First-principles data

With r2SCAN, we obtain for the (10-10) surface plane of lead tin oxide (Pb$_3$SnO$_8$) (P3$_2$21, #154) (remark: perhaps lowered by a distortion) a specific surface energy of 0.1 J/m2. Calculations on the (20-23) surface of La2NiP2 (P63/mmc) (no spin) with r2SCAN yield a specific surface energy of 1.1 J/m2.